Computed values

r2SCAN with HSE06 band edges predicts that Pd_Si in ordered Ge0.25Si0.75 (space group P-4m2) (ordered alloy, 4-fold Si-coordinated 1c site, mean host bond length 2.36 Å) (remark: less sure for a partly filled d or f shell; a charge may not be stable; this method missed its lab check) has a trap level E_t − E_v (+1/+2) of 0.03 eV and a trap depth E_c − E_t (+1/+2) of 0.89 eV.

r2SCAN with HSE06 band edges predicts that Fe_C in 4H-silicon carbide (space group P63mc) (2a site, CN = 4 (Si), d_avg = 1.89 Å) (remark: less sure for a partly filled d or f shell; a charge may not be stable; the host's gap may be too narrow; this method missed its lab check) has a trap level E_t − E_v (-2/0) of 3.06 eV and a trap depth E_c − E_t (-2/0) of 0.08 eV.

G0W0@r2SCAN + r2SCAN relaxation energies gives Cu_i in cubic diamond (carbon) (remark: a lower state may be missing; less sure for a partly filled d or f shell; the host's gap may be too narrow; not converged with the cell's size; not checked against measurements) a trap level E_t − E_v (0/+1) of 3.63 eV.

G0W0@r2SCAN + r2SCAN+rVV10 relaxation energies predicts that Ge_Se in 2H-tungsten diselenide (remark: not converged with the cell's size; not checked against measurements) has a trap level E_t − E_v (-1/0) of 0.56 eV and a trap level E_t − E_v (-2/-1) of 1.20 eV.

HSE06 hybrid DFT predicts that Sb on Se's site in free-standing monolayer 2H-MoSe2 (remark: such values missed their lab check) has a trap level E_t − E_v (0/+1) of -0.07 eV, a trap depth E_c − E_t (0/+1) of 2.05 eV, a defect level ε(+1/0) with respect to the vacuum level of -5.79 eV, a trap level E_t − E_v (-1/0) of 0.72 eV, a trap depth E_c − E_t (-1/0) of 1.26 eV and a defect level ε(0/-1) with respect to the vacuum level of -5.01 eV.

DD-RSH-CAM gives Ir_Si in beta-silicon nitride (remark: spin-orbit coupling matters here, and is left out; less sure for a partly filled d or f shell) a trap level E_t − E_v (-4/-2) of 4.95 eV and a trap depth E_c − E_t (-4/-2) of 1.93 eV.

r2SCAN+rVV10 on r2SCAN geometries predicts that an extra Mg atom in amorphous SiO2 with one OH group per six Si (mean over the most stable site of each cell) (remark: not checked against measurements; the glass is a bond-switching model) has a trap level E_t − E_v (0/+2) of 3.29 eV.

HSE06 hybrid DFT gives Sn on S's site in free-standing monolayer 2H-WS2 (remark: such values missed their lab check) a trap level E_t − E_v (-2/-1) of 2.63 eV, a trap depth E_c − E_t (-2/-1) of -0.27 eV and a defect level ε(-1/-2) with respect to the vacuum level of -3.48 eV.